Simulation summary

Task: estimate the DFT-r2SCAN result for a Ga atom (bonded to 5 O; 3.39 Å from the defect) at an O vacancy with one H 3.5 Å away (charge -1; as H on metal; the missing O was bonded to 1 In and 2 Ga; the metals nearest to the vacant site are In at 1.5 Å, Ga at 1.7 Å, In at 2.6 Å, Ga at 2.9 Å and Ga at 3.2 Å) in amorphous InGaZnO_x (In/Ga/Zn molar ratio 1/2/1) (remark: not checked against measurements; a learned potential made the glass; metals trap two of the electrons, and in HSE06 such forms are almost never as stable as charge +1; without the cell's charged background, about 0.2 eV higher per unit of positive charge; with the core hole its sign may differ).
Answer: initial-state Ga 1s binding-energy shift (relative to its element's mean in the defect-free film) -0.16 eV and initial-state Ga 1s binding-energy shift (relative to the same atom without the defect) -0.15 eV

Task: estimate the DFT-r2SCAN result for a Ga atom (bonded to 4 O; 3.64 Å from the defect) at an O vacancy holding two H (charge 0; as two H on metals; the missing O was bonded to 3 Ga; nearest metals Ga at 1.6 Å, Ga at 2.1 Å, Ga at 2.4 Å, In at 3.3 Å and Ga at 3.4 Å) in amorphous In-Ga oxide (In:Ga = 1:1) (remark: not checked against measurements; a learned potential made the glass; includes a lasting rearrangement of the glass; with the core hole its sign may differ).
Answer: initial-state Ga 1s binding-energy shift (relative to its element's mean in the defect-free film) 0.38 eV and initial-state Ga 1s binding-energy shift (relative to the same atom without the defect) 0.24 eV

Task: estimate the DFT-r2SCAN result for a Ga atom (with a share of the trapped electrons; neighbours O at 1.88, 1.93 and 1.95 Å; nearest metal Zn at 2.42 Å; 2.78 Å from the defect) at interstitial H (charge -1; as a hydroxyl; nearest metals Ga at 2.4 Å, Ga at 2.6 Å, Ga at 2.8 Å, Ga at 2.9 Å and Ga at 3.1 Å) in gallium zinc oxide (amorphous, 2 Ga per 1 Zn) (remark: not checked against measurements; a learned potential made the glass; metals trap two of the electrons; without the cell's charged background, about 0.2 eV higher per unit of positive charge; with the core hole its sign may differ).
Answer: initial-state Ga 1s binding-energy shift (relative to its element's mean in the defect-free film) -0.54 eV and initial-state Ga 1s binding-energy shift (relative to the same atom without the defect) -0.58 eV

Task: estimate the DFT-r2SCAN result for a Ga atom (bonded to 4 O; 3.06 Å from the defect) at interstitial H (charge +1; as a hydroxyl; nearest metals Ga at 2.4 Å, Ga at 2.5 Å, Ga at 2.9 Å, Ga at 3.1 Å and Zn at 3.3 Å) in amorphous Ga-Zn oxide (Ga:Zn = 5:1) (remark: not checked against measurements; a learned potential made the glass; without the cell's charged background, about 0.2 eV higher per unit of positive charge; with the core hole its sign may differ).
Answer: initial-state Ga 1s binding-energy shift (relative to its element's mean in the defect-free film) -0.05 eV and initial-state Ga 1s binding-energy shift (relative to the same atom without the defect) -0.04 eV